Computed values

Compound; Space group; System; Functional; Remark; Result
bare Mo(110); -; band of the antisymmetric C-H stretch of CH3 bonded to Mo and Si (2 modes per cell) at the reacting site after the step SiMe3(NMe2) → SiMe3* + NMe2*, 1.1 nm² cell; r2SCAN+rVV10; "not checked against measurements; the product may have lower forms"; infrared intensity (per cell, field normal to the surface) 0.0 km/mol
a-InGaZnO (In:Ga:Zn = 1:4:1); -; "O atom (bonded to 2 In and 2 Zn; 2.68 Å from the defect) at interstitial H (charge -1; as a hydroxyl; nearest metals Ga at 2.4 Å, In at 2.4 Å, Ga at 2.5 Å, Zn at 2.6 Å and Ga at 2.7 Å)"; LAK on r2SCAN geometries; "such values missed their lab check; a learned potential made the glass; metals trap two of the electrons, and in HSE06 such forms are almost never as stable as charge +1"; quadrupole coupling C_Q of ¹⁷O 1.91 MHz
Al₆Re; #63; 0.2 at.% excess Re; r2SCAN + transition-state theory with r2SCAN vibrations; "this method missed its lab check on diffusion in compounds; a lower path may exist"; "Arrhenius activation energy at 300 °C of the net-transport (not tracer) diffusivity of Al (along b) 1.68 eV; log10 of the net-transport (not tracer) diffusivity of Al in cm²/s at 100 °C (along b) -25.2; log10 of the net-transport (not tracer) diffusivity of Al in cm²/s at 300 °C (along b) -17.3; log10 of the net-transport (not tracer) diffusivity of Al in cm²/s at 400 °C (along b) -15.1; prefactor of the net-transport (not tracer) diffusivity of Al (along b) 0.003 cm²/s; activation volume of the net-transport (not tracer) diffusivity of Al (along b) 0.88 atomic volumes"
low-cristobalite SiO₂(101) carrying 4.9 single silanol (≡Si–OH) sites per nm²; -; "etch step (*O)2HfF2 + HF(g) + H2O(g) → (*O)HfF3 + *OH + H2O(g) (HF breaking the Hf-O back bond, with H2O as the proton's relay; once the site has reacted with 1 HF; Hf in place of the reacting Si atom; the site also has a dative bond to *OH), 1.63 nm² cell"; RPBE//r2SCAN+rVV10; "not checked against measurements; the path runs on past a lower adduct"; "reaction energy (from the separated reactants to the separated products) -0.14 eV; reaction energy (from the separated reactants to the adsorbed products, before desorption) -0.36 eV; desorption energy of the gaseous product 0.22 eV"
amorphous InGaZnO4 with 6.9 OH per nm²; -; "C atom (in C8H20N2OTa; bonded to 2 H, N and C; one of 2 alike) of the adsorbed product of the step O-Ta(NtBu)(NEt2)2* + H2O → O-Ta(NtBu)(NEt2)(OH)* + HNEt2 (earlier: Ta(NtBu)(NEt2)3 binds at O-H and loses NEt2 as HNEt2), coverage 0.86 per nm²"; r2SCAN ΔSCF on r2SCAN+rVV10 geometries; "not checked against measurements; one small patch, and a learned potential made the glass; the surface is metastable, as it has a lower form; the product may have lower forms"; "core-level C 1s binding-energy shift (relative to C bonded to 2 H, N and C in gaseous Ta(NtBu)(NEt2)3, a mean over 6 such atoms) -1.11 eV; initial-state part of the C 1s shift (relative to C bonded to 2 H, N and C in gaseous Ta(NtBu)(NEt2)3, a mean over 6 such atoms) -0.30 eV; final-state (screening) part of the C 1s shift (relative to C bonded to 2 H, N and C in gaseous Ta(NtBu)(NEt2)3, a mean over 6 such atoms) -0.81 eV"
hexagonal GeO₂; -; substitutional Hf on the Ge site neighboring substitutional P on the Ge site (Hf_Ge–P_Ge), charge +1, C1 symmetry, local vibrational mode: the 3rd highest of 9, mainly a stretch of O-P; r²SCAN; -; "share of the mode's kinetic energy (on an O 1.55 Å from the defect's P, the higher in share of 2 such) 0.50; share of the mode's kinetic energy (on the defect's P) 0.28; share of the mode's kinetic energy (on an O 1.55 Å from the defect's P, the lower in share of 2 such) 0.10; angle of the motion from the c axis (for the defect's P) 29 degrees"
regular C-C bond with an additional N near the polar 4H-SiC/SiO₂ interface (model 4); -; 1.1 Å into the 4H-SiC from interface 1, the Si face, (0001), of 4H-SiC against SiO2; TASK; "one site in one model; one charge is only metastable; the defect moves or rebonds away from this site; the same calculation in HSE06 missed its lab check"; transition level above valence band of 4H-SiC (+3/+2) -0.95 eV
cluster of 2 Sb atoms on the 2×1-reconstructed Si(100) surface with one H adsorbed on each dimer atom; -; unreacted with the surface; r2SCAN+rVV10; "this method missed its lab check; rests on an intact structure that is metastable against reacting with the surface"; energy of the heaped or upright form less the flat-lying form -0.02 eV
baddeleyite (ZrO₂); -; substitutional Si on the Zr site (Si_Zr), neutral, Si relaxed off the site; HSE; -; "distance from Si to O (the 7th nearest O among the neighbors of Si and of its starting site) 2.96 Å; stretching force constant between Si and O (the 7th nearest O among the neighbors of Si and of its starting site) -1.4 eV/Å²"
hydroxylated monoclinic HfO₂(1̄11) surface (2.3 terminal OH/nm², 2.3 bridging OH/nm²); -; "C atom (bonded to 3 H and C; one of 3 alike) of intact adsorbed tBuOH, coverage 0.76 per nm²"; r2SCAN on r2SCAN+rVV10 geometries; -; "Bader charge of C (ground state) 0.01 e; Bader charge of C (with the core hole, counting its charge) -1.09 e; adsorbate's gain of Bader electrons with the core hole (which overstates the charge transfer) 0.10"
bare (111) slab of bixbyite-phase In₂O₃; -; F atom (bonded to 3 In of the surface) of reacted F2 (split into 2 × F (on In)), coverage 0.56 per nm²; r2SCAN ΔSCF on r2SCAN+rVV10 geometries; "not checked against measurements; other products may be lower"; "core-level F 1s binding-energy shift (relative to F bonded to F in gaseous F2) -6.21 eV; initial-state part of the F 1s shift (relative to F bonded to F in gaseous F2) -2.83 eV; final-state (screening) part of the F 1s shift (relative to F bonded to F in gaseous F2) -3.38 eV"
monoclinic Ga₂O₃; -; substitutional C on the O site neighboring substitutional Fe on the Ga site (C_O–Fe_Ga), charge +3, spin 2, on the Ga site with 6 O at a mean 2.00 Å and the O site with 3 Ga at a mean 1.87 Å, about Cs symmetry, nucleus: Fe with 3 O at 1.97 to 2.15 Å and 1 C at 2.49 Å, part of the defect and with the most spin; DD-PBE0 on HSE06 geometries; -; net spin on the atom (in its Voronoi cell) 3.680 electrons
β-Si3N4; P63/m; B on Si's site next to C on N's site, on the N site with 3 Si neighbours at a mean 1.73 Å, net spin 0 μB at charge 0 and 1 μB at charge -1; DD-r2SCAN + one-dimensional multiphonon theory with HSE06 coupling; "from an extrapolated curve; depends on where the coupling is taken; such values missed their lab check badly, and real capture can be far faster"; direct multiphonon capture cross-section at 300 K (electron capture at charge 0) 7.1e-16 cm²
cyclo-C(CH₂CH₃)CH₂CH₂CH₂CH₂ adsorption structure on Rh(100); -; -; optB88-vdW//rev-vdW-DF2; the same calculation in rev-vdW-DF2 missed its lab check; formation energy (against CH4(g) and H2(g)) 4.30 eV
gaseous RuMeF; -; name: fluoro(methyl)ruthenium; G0W0@ωB97X-D3(BJ)//ωB97X-D3(BJ); not checked against measurements; "binding energy of occupied level 1 (counted from the highest, with levels of like energy grouped) 9.1 eV; binding energy of occupied level 2 (counted from the highest, with levels of like energy grouped) 9.6 eV; binding energy of occupied level 3 (counted from the highest, with levels of like energy grouped) 10.3 eV; binding energy of occupied level 4 (counted from the highest, with levels of like energy grouped) 10.8 eV; binding energy of occupied level 5 (counted from the highest, with levels of like energy grouped) 11.2 eV; binding energy of occupied level 6 (counted from the highest, with levels of like energy grouped) 11.6 eV"
amorphous indium gallium oxide with an atomic In:Ga ratio of 1:1; -; "O atom (bonded to 3 In and 1 Ga; 2.72 Å from the defect) at an O vacancy holding two H (charge +2; as one H on metal and a hydroxyl; the missing O was bonded to 3 Ga; nearest metals Ga at 1.9 Å, Ga at 2.0 Å, Ga at 2.4 Å, In at 3.3 Å and Ga at 3.3 Å)"; HSE06 on r2SCAN geometries; "such values missed their lab check; a learned potential made the glass"; quadrupole coupling C_Q of ¹⁷O -1.73 MHz
C; #227; Li substitutional (Li_C), charge -2, spin 1/2, about C3v symmetry; r2SCAN on HSE06 geometries; -; "net spin on all the C atoms 0.92 electrons; net spin on all the Li atoms 0.08 electrons"
reaction 1/3 [CuI]3(g) + BH3(g) → Cu(s) + BH2I(g) + 1/2 H2(g); -; -; ωB97M-V with measured sublimation enthalpies; this method missed its lab check; reaction enthalpy at 298 K -0.31 eV
O vacancy near the interface of HfO2/SiO2 on Si(001) (model 2); -; 0.3 Å into the amorphous HfO2 from interface 3, the second interface of SiO2 with HfO2, at a site bonded to 3 Hf, Fermi level at the VBM of Si, against O2 molecules; HSE; "one site in one model; not checked against measurements"; "formation energy (charge +1) 5.96 eV; formation energy (charge 0) 6.64 eV"
amorphous gallium zinc oxide with an atomic Ga:Zn ratio of 5:1; -; O atom (neighbours Ga at 1.83 Å (which has 4 O), Ga at 1.87 Å (4 O), Ga at 1.99 Å (5 O)), defect-free, quenched sample 4, 1 eV broadening, energy scale calibrated to ZnO's measured peak; LAK with a full core hole on r2SCAN geometries; "such values missed their lab check; a learned potential made the glass"; peak energy of the O K-edge absorption (5th of 5 peaks) 544.3 eV
a-InGaZnO (In:Ga:Zn = 3:1:1); -; "O atom (bonded to 3 In and 1 Zn; 2.71 Å from the defect) at an O vacancy (charge 0; the missing O was bonded to 4 In; nearest metals In at 1.9 Å, In at 2.3 Å, In at 2.6 Å, In at 2.6 Å and In at 2.8 Å)"; r²SCAN; "such values missed their lab check; a learned potential made the glass; it may ionize in a larger cell"; "quadrupole coupling C_Q of ¹⁷O 2.71 MHz; field-gradient asymmetry η 0.06"
AlN; -; substitutional Ga on the Al site neighboring substitutional Li on the Al site (Ga_Al–Li_Al), charge 0, spin 1, about Cs symmetry, nucleus: Al with 4 N at 1.86 to 1.89 Å, 1.89 Å from the atom with the most spin, mean of 2 alike; HSE; the sign means little, as η is near 1; "quadrupole coupling eQVzz/h of ²⁷Al 3.88 MHz; field-gradient asymmetry η 0.99"
amorphous indium zinc oxide with an atomic In:Zn ratio of 1:2; -; "O atom (neighbours Zn at 1.94 Å (which has 3 O), Zn at 2.03 Å (4 O), In at 2.19 Å (6 O), In at 2.28 Å (6 O); 2.77 Å from the defect) at an O vacancy holding one H (charge -1; as H on metal; the missing O was bonded to 4 Zn; nearest metals Zn at 1.8 Å, Zn at 1.8 Å, Zn at 2.0 Å, Zn at 2.1 Å and Zn at 2.9 Å)"; LAK on r2SCAN geometries; "such values missed their lab check; a learned potential made the glass; it may ionize in a larger cell; metals trap two of the electrons, and in HSE06 such forms are almost never as stable as charge +1"; "quadrupole coupling C_Q of ¹⁷O 2.38 MHz; field-gradient asymmetry η 0.56"
aqueous-phase oxidation of GeH(OH)₂-SiH₃ (a model cluster for SiGe) with H₂SO₅ at the Ge-Si bond; -; 3 further explicit waters, etchant at 1 mol/L, its parts already together, multistep oxidation; ωB97M-V/SMD//B3LYP-D4; this method missed its lab check; Gibbs energy of the product complex relative to the separated reactants (25 °C) -452.3 kJ/mol
Si₀.₅Ge₀.₅(100)-(2×1):Cl surface with one Cl bonded to each dimer atom; -; one impact of a neutral 15 eV Ar atom, incident along the normal, aimed at a point 0.1 Å from the highest Si atom, on a line that passes 0.64 Å from Cl 1.9 Å above the top and 0.10 Å from Si at the top, slab at 0 K, at the moment of the greatest force on the projectile; r2SCAN+rVV10 on r2SCAN geometries; "not checked against measurements; one trajectory, not a mean"; potential energy (relative to the slab at rest and the projectile far away) 7.14 eV
SnO₂ model cluster Sn(OH)₃-OSn(OH)₃ at the first transition state of its tin–oxygen bond cleavage by H₃PO₄ in aqueous medium; -; "no further explicit waters, etchant at 1 mol/L, a path on which the metal first binds the new group; at this point: Sn-O forms and H transfer"; B3LYP-D4/C-PCM; -; "Sn-O distance (bond to the leaving group) 1.975 Å; magnitude of the imaginary frequency 313 cm-1; Sn-O distance (forming bond) 2.334 Å; angle between the forming bond and the bond to the leaving group 87 degrees"
amorphous In-Zn oxide (In:Zn = 2:1); -; "O atom (bonded to 4 In; to 3 In without the defect; 2.30 Å from the defect) at an O vacancy (charge +2; the missing O was bonded to 3 In and 1 Zn; nearest metals In at 2.3 Å, In at 2.3 Å, In at 2.6 Å, Zn at 2.7 Å and In at 3.3 Å)"; r²SCAN; "such values missed their lab check; a learned potential made the glass; includes a lasting rearrangement of the glass"; "quadrupole coupling C_Q of ¹⁷O 3.87 MHz; field-gradient asymmetry η 0.63"
polar orthorhombic Hf₀.₅Zr₀.₅O₂ (space group Pca2₁); -; clamped to the polar phase's (011) plane at -1% biaxial strain, in its own lowest orientation, one quasi-random Hf16Zr16O64 cell; DFT-LDA; not checked against measurements; calculated band gap 4.06 eV
the reaction ScCp2Cl* → ScCpCl* + (Cp)* on Al/Sc-terminated Al3Sc(111) precovered with 15.3 Al per nm²; -; 2.03 nm² cell; harmonic transition-state theory on r2SCAN+rVV10//rev-vdW-DF2; "the same calculation in rev-vdW-DF2 missed its lab check on clean surfaces' barriers; the surface itself rearranges; the layer rearranges into a higher form than its reference, and a lower one may exist; only an estimate, as no saddle converged; may be too fast, as any rise to the separated fragments isn't counted; DFT didn't follow the whole path"; "log10 of the forward rate constant in s⁻¹ (200 °C) 0.6; log10 of the forward rate constant in s⁻¹ (300 °C) 2.8; log10 of the forward rate constant in s⁻¹ (400 °C) 4.3; log10 of the reaction probability per collision from the gas (300 °C) -1.6"
corundum (Al₂O₃); -; substitutional C on the Al site neighboring substitutional La on the Al site (C_Al–La_Al), charge 0, spin 1/2, about C1 symmetry, nucleus: O with 3 Al at 1.79 to 1.84 Å, 2.45 Å from the atom with the most spin; HSE; -; "isotropic ¹⁷O hyperfine coupling a -19.3 MHz; axial ¹⁷O hyperfine coupling b (A∥ = a + 2b) -5.47 MHz; quadrupole coupling eQVzz/h of ¹⁷O 3.76 MHz; field-gradient asymmetry η 0.50; net spin on the atom (in its Voronoi cell) 0.033 electrons; net s spin on the atom (in its PAW sphere) 0.002 electrons"
the reaction Si3H8* → SiH3SiH2* + SiH3* on Si-terminated C54-TiSi2(111) precovered with 4.4 CH3CH(CH3)O per nm²; -; 1.36 nm² cell; harmonic transition-state theory on RPBE//rev-vdW-DF2; "the surface itself rearranges; the layer rearranges into a higher form than its reference, and a lower one may exist; an adsorbed state may be short-lived; the layer has a lower arrangement that the search missed; the saddle has no imaginary mode on a rigid slab; counts from the reactant's rearranged layer; the top may be too high, as its layer is in a higher form than the reactant's; the search may have missed a lower arrangement of the layer"; log10 of the backward rate constant in s⁻¹ (300 °C, per site at unit coverages) 1.7
the reaction SiCl3OC(CH3)(CHC(CH3)(O))* → SiCl2OC(CH3)(CHC(CH3)(O))* + Cl* on Co/Si-terminated CoSi2(110); -; -; RPBE//rev-vdW-DF2; DFT didn't follow the whole path; energy of the transition state relative to the gas-phase reactant 0.89 eV